Calculated properties

At the hybrid DFT (HSE06) level, an N dangling bond (back-bonded to two Si) near the nitrided SiO2/Si(001) interface (1.9 Å into the amorphous SiO2 from interface 2, total charge 0, reaction: N-H + H′2 → N-H′ + HH′) (remark: one path at one site in one model; this method missed its lab check) shows an energy of the initial state with respect to a lone neutral passivated site and a free H2 molecule of 0.07 eV, a transition-state energy E_TS referenced to the isolated neutral passivated dangling bond and H2(g) of 3.68 eV and an energy of the reaction end point, taking the isolated charge-neutral passivated site plus H2(g) as zero of 0.07 eV. According to DFT (r2SCAN), a Ga DB backed by three N atoms near the interface of Si3N4 with the polar faces of Al0.25Ga0.75N (0.6 Å into the Al0.25Ga0.75N from interface 1, the metal face, (0001), of Al0.25Ga0.75N against Si3N4, total charge 0, reaction: Ga-H + H′2 → Ga-H′ + HH′) (remark: one path at one site in one model; the bonds that change differ from those named; not checked against measurements) has an energy of the initial state with respect to a lone neutral passivated site and a free H2 molecule of 0.79 eV, a transition-state energy E_TS referenced to the isolated neutral passivated dangling bond and H2(g) of 1.75 eV and an energy of the reaction end point, taking the isolated charge-neutral passivated site plus H2(g) as zero of 0.79 eV. According to hybrid DFT (HSE06), a Si dangling bond with two Ge back bonds and one O back bond near the interface between a HfO2/SiO2 stack and Si0.75Ge0.25(001) strained to the Si lattice constant (0.4 Å into the Si0.75Ge0.25 from interface 4, the lower (001) face of Si0.75Ge0.25 against SiO2, total charge 0, reaction: Si-H + H′2 → Si-H′ + HH′) (remark: one path at one site in one model; the reactants have a lower arrangement; this method missed its lab check) has an energy of the initial state with respect to a lone neutral passivated site and a free H2 molecule of 0.52 eV. At the r2SCAN+rVV10 level, Si DB with N_2O backbonding near the Si2N2O/Si(001) interface (3.4 Å into the amorphous Si2N2O from interface 2, total charge 0, reaction: Si-H + H′2 → Si-H′ + HH′) (remark: one path at one site in one model; not checked against measurements) shows an energy of the initial state with respect to a lone neutral passivated site and a free H2 molecule of 0.20 eV, a transition-state energy E_TS referenced to the isolated neutral passivated dangling bond and H2(g) of 2.51 eV and an energy of the reaction end point, taking the isolated charge-neutral passivated site plus H2(g) as zero of 0.20 eV. According to HISS, a Ga dangling bond (backed by three N) near the interface of SiO2 on the polar faces of GaN (0.7 Å into the GaN from interface 1, the Ga face, (0001), of GaN against SiO2, total charge 0, reaction: Ga-H + H′2 → Ga-H′ + HH′) (remark: one path at one site in one model; an end point may not be fully relaxed; not checked against measurements) has an energy of the initial state with respect to a lone neutral passivated site and a free H2 molecule of 0.51 eV. At the r2SCAN+rVV10 level, an O dangling bond (backed by one Ge) near the interface of GeO2 on Ge(001) (5.0 Å into the amorphous GeO2 from interface 2, total charge 0, reaction: O-H + H′2 → O-H′ + HH′) (remark: one path at one site in one model; not checked against measurements) shows an energy of the initial state with respect to a lone neutral passivated site and a free H2 molecule of -0.14 eV, a transition-state energy E_TS referenced to the isolated neutral passivated dangling bond and H2(g) of 2.63 eV and an energy of the reaction end point, taking the isolated charge-neutral passivated site plus H2(g) as zero of -0.14 eV. According to hybrid DFT (HSE06), Si DB with Si_2O backbonding near the HfO2/Si(001) interface (0.6 Å into the Si from interface 2, the lower (001) face of Si against HfO2, total charge 0, reaction: Si-H + H′2 → Si-H′ + HH′) (remark: one path at one site in one model; the reactants have a lower arrangement; this method missed its lab check) has an energy of the initial state with respect to a lone neutral passivated site and a free H2 molecule of 0.51 eV. According to hybrid DFT (HSE06), the •Si≡O3 defect near the interface of SiO2 on Si-strained Si0.75Ge0.25(001) (3.6 Å into the amorphous SiO2 from interface 2, total charge 0, reaction: Si-H + H′2 → Si-H′ + HH′) (remark: one path at one site in one model; this method missed its lab check) has an energy of the initial state with respect to a lone neutral passivated site and a free H2 molecule of 0.37 eV, a transition-state energy E_TS referenced to the isolated neutral passivated dangling bond and H2(g) of 2.72 eV and an energy of the reaction end point, taking the isolated charge-neutral passivated site plus H2(g) as zero of 0.02 eV.